Calculated properties

Compound & System & Method & Remark & Minimum bond distance r$_{min}$(Ru–Ru) [Å] & Longest Ru–Ru bond length [Å] & r(Ru_surf–Cl_ads) [Å] \\
\hline
Ru(0001), with a quarter layer of O in hcp hollows (2×2) & surface Ru atom (bonded to 9 Ru, and to Cl of the adsorbate; 1.2 Å below the adsorbate-free surface's top heavy atom) beside intact adsorbed SiMe2Cl2, coverage 0.99 per nm² & r2SCAN+rVV10 & at best metastable, as a reacted form is lower & 2.58 & 2.72 & 2.56 \\